Calculated properties

Boltzmann equation in the hybrid HSE06 run on Mg₄CuAg₃Sb₄ (I-42m, #121) (remark: without scattering by electrons; metallic, and in good metals electrons carry most of the heat; the lattice part leaves out scattering by electrons, so may be too high) finished: κL anisotropy (max/min) at 300 K from the HSE06 phonon BTE = 1.06, phonon thermal conductivity κph in the direction where it is lowest, from the Boltzmann equation with HSE06 at 300 K = 2.42 W/m·K, average lattice thermal conductivity at 300 K from the Boltzmann transport equation (HSE06) = 2.51 W/m·K